Zinc diffusion via vacancies in nickel monosilicide (Pnma) (Si sublattice, paired with V_Si, lattice parameters b < a < c) was studied in optB86b-vdW on r2SCAN geometries (remark: not checked against measurements), where its vacancy–solute binding energy, positive for attraction equals -0.13 eV. the gas-phase reaction Si(CH3)3(N(CH3)2) + B(OH)(OSiH3)2 → Si(CH3)3(OB(OSiH3)2) + HN(CH3)2 (second reactant: a molecular model of boron's hydroxyl; surface modeled: silica) was studied in r2SCAN-D4//ωB97X-D3(BJ) (remark: not checked against measurements), where its ΔH_rxn at 298 K equals -62.4 kJ mol⁻¹.